Computed values

TlYV2O8 [I-4m2] / DFT (r2SCAN) / average Bader volume per Tl atom: 14.4 Å³ / average Bader volume per Y atom: 11.9 Å³ / average Bader volume per V atom: 7.4 Å³ / average Bader volume per O atom: 14.7 Å³
Ca4Mg3 [P6/mmm] / DFT (r2SCAN) / L* (CIELAB colour): 91 / colour parameter a*: 2 / b* (CIELAB color): 6 / chroma C*: 6
Rb3(SeO4)2 [C2] / DFT (r2SCAN) / atomic volume: 18.1 Å3/atom
Mg4PdGa [C2/c] / DFT (r2SCAN) / Pd 4d electron count per atom (filled states): 9.7 / Pd 4d-band center vs. EF (occupied states): -3.46 eV / Ga 4s electron count per atom (filled states): 1.7 / Ga 4s-band center vs. EF (occupied states): -6.20 eV / Ga 4p electron count per atom (filled states): 3.6 / Ga 4p-band center vs. EF (occupied states): -2.27 eV
V12Rh3Pt [Pmmm] / DFT (r2SCAN) / Drude plasma frequency: 3.40 eV / √⟨v_F²⟩: 2.98 ×10⁵ m/s / figure of merit ρ0λ: 13.6 ×10⁻¹⁶ Ω m² / lowest plasma frequency ωp: 3.30 eV / highest plasma frequency ωp in any direction: 3.47 eV / ρλ along the most favorable axis: 13.2 ×10⁻¹⁶ Ω m²
SrInSi [C2/m] / DFT (r2SCAN) / real part of the relative permittivity at 633 nm: -0.21 / imaginary relative permittivity (2nk) at 633 nm: 12
ScRu2GaC [Cmcm] / DFT (r2SCAN) / atomic volume: 14.1 Å3/atom
Tl3CeAc2Se6 [C2/m] / hybrid DFT (HSE06) / computed direct band gap: 2.48 eV
DyNi2B2 [C2/c] / DFT (r2SCAN) / elastic stiffness constant C44: 85.4 GPa / elastic stiffness constant C55: 89.9 GPa / elastic stiffness constant C66: 69.4 GPa / elastic stiffness constant C15: 3.0 GPa / elastic stiffness constant C25: -18.0 GPa / elastic stiffness constant C35: 4.8 GPa
ordered PdIn0.75Al0.25 [R3] / DFT (r2SCAN) / Im ε_inter at ħω = 0.5 eV: 61 / Im ε_inter at ħω = 0.75 eV: 35 / Im ε_inter at ħω = 1 eV: 23 / Im ε_inter at ħω = 1.25 eV: 27 / Im ε_inter at ħω = 1.5 eV: 27 / Im ε_inter at ħω = 2 eV: 21
AgZnIrF6 [P-31c] / DFT (r2SCAN) / E_f: -1.79 eV per atom
BaZr(BO3)2 [R-3] / DFT (r2SCAN) / Ba 5p electron count per atom (filled states): 5.9 / centre of gravity of the occupied Ba 5p states with respect to the top of the valence band: -10.54 eV / Zr 4d electron count per atom (filled states): 1.8 / centre of gravity of the occupied Zr 4d states with respect to the top of the valence band: -3.66 eV / B 2p electron count per atom (filled states): 1.0 / centre of gravity of the occupied B 2p states with respect to the top of the valence band: -4.31 eV